First-principles data

- AlN, layered hexagonal, buckling suppressed by constraint, Ge dopant on 6.25% and compensating V_cation on 2.08% of cation sites, fully relaxed, single Al44Ge3N48 SQS: HSE06 on r2SCAN+rVV10 geometries (remark: this method missed its lab check) theoretical energy band gap (counting any defect levels) 4.2 eV
- *MoO2Br2 → *MoOBr2 + *O on Mo(110) predosed with oxygen to 8.0 atoms nm⁻², slab cell with a surface area of 1.12 nm²: RPBE//rev-vdW-DF2 (remark: the barrier may be far too high, as the path may not begin at the reactant's lowest pose; the saddle has no imaginary mode on a rigid slab; the layer rearranges into a higher form than its reference, and a lower one may exist) reverse activation barrier from the separately adsorbed products 0.67 eV, ETS − E(gas-phase reactant) -0.88 eV, difference in gas-referenced transition-state energy between the covered and clean surfaces (covered − clean) 2.09 eV
- intermediate in the aqueous cleavage of the Si-O bond of Si(OSi(OH)3)2(OH)-OSi(OH)3 (a cluster model of SiO2) by F⁻, 3 further explicit waters, etchant at 1 mol/L, associative path; at this point: adduct: B3LYP-D4/C-PCM silicon–oxygen separation along the bond to the leaving group 1.798 angstrom, Si-F bond length (entering group) 1.749 angstrom, angle between the newly formed bond and the leaving-group bond 176 °
- gas-phase dissociative ionization e⁻ + Nb(NtBu)(NEt2) → Nb(NEt2)⁺ (rearranged) + NtBu + 2 e⁻: B2GP-PLYP-D3(BJ)//ωB97X-D3(BJ) (remark: not checked against measurements; a ground state's spin is unsure) minimum energy thermochemically required for the reaction at 0 K 11.07 eV